Simulation summary

Ti2VC3 [Immm, orthorhombic], +1% biaxial strain in the (100) plane by DFT-PBEsol → N(E) within ~0.2 eV of EF 0.335 states/eV per atom, total energy per atom referenced to zero strain 3.547 meV atom⁻¹, average in-plane stress (tensile positive) 6.068 GPa
HfNbN2 [P4/mmm, tetragonal] by DFT (r2SCAN) → N(E) within ~0.2 eV of EF 0.433 states/eV per atom, average band velocity magnitude at EF 8.439 10⁵ m/s
Ir2Cu [I4/mmm, tetragonal], on the lattice of Co2Cu by DFT (LDA) → N(E) within ~0.2 eV of EF 1.168 states/eV per atom, average band velocity magnitude at EF 4.364 10⁵ m/s
WTiSe3Te, sheet, -0.75% biaxial strain in its plane by DFT-PBEsol → N(E) within ~0.2 eV of EF 0.565 states/eV per atom